First-principles data

When Au₈CuSn₂ (No. 12) is calculated with r²SCAN, the density of states within about 0.4 eV of the Fermi level is 0.308 states/eV per atom.